| Compound | Symmetry | Case | Method | Remark | Result |
|---|---|---|---|---|---|
| β-Y₂Si₂O₇ | - | (001) biaxial strain, ε_∥ = +2%, ε_⊥ = 0 | r2SCAN | - | mean distance to the nearest neighbour 1.756 Å; shortest distance from Y to its first shell of neighbours 2.279 Å; longest distance from Y to its first shell of neighbours 2.364 Å |
| Ge₄PbC₃ | P3m1 | with the lattice vectors of Ge₄SnC₃ | r2SCAN | - | mean distance to the nearest neighbour 1.973 Å; mean distance from the Pb site to its 3 nearest neighbours 2.221 Å |
| ScB₂ | P6/mmm | with the lattice vectors of AlB₂ | PBEsol | - | mean distance to the nearest neighbour 1.948 Å; mean distance from the Sc site to its 12 nearest neighbours 2.381 Å |
| LiO₈ | Cm | [010], [100] shear strain component = +3% | r2SCAN | doubtful: two programs disagree under PBEsol | mean distance to the nearest neighbour 1.315 Å; shortest distance from O to its first shell of neighbours 1.210 Å; longest distance from O to its first shell of neighbours 1.235 Å |
| B₂Al₄AsSb₅ | P3m1 | [0001], [11̄00] shear strain component = +4.5% | r2SCAN | - | mean distance to the nearest neighbour 2.433 Å; shortest distance from As to its first shell of neighbours 2.458 Å; longest distance from As to its first shell of neighbours 2.505 Å |
| HfRu₂As₂ | I4/mmm | with the lattice vectors of HfRu₂P₂ | r2SCAN | - | mean distance to the nearest neighbour 2.414 Å; mean distance from the As site to its 5 nearest neighbours 2.295 Å |
| BaYAgSe₃ | Cmcm | with the lattice vectors of BaYAgTe₃ | r2SCAN | - | mean distance to the nearest neighbour 2.865 Å; mean distance from the Se site to its first shell of neighbours 2.995 Å |
| Ca₃SiO | Imma | uniaxial ε_[010] = -3.6%, ε_⊥ = 0 | r2SCAN | - | mean distance to the nearest neighbour 2.465 Å; shortest distance from Ca to its first shell of neighbours 2.277 Å; longest distance from Ca to its first shell of neighbours 2.356 Å |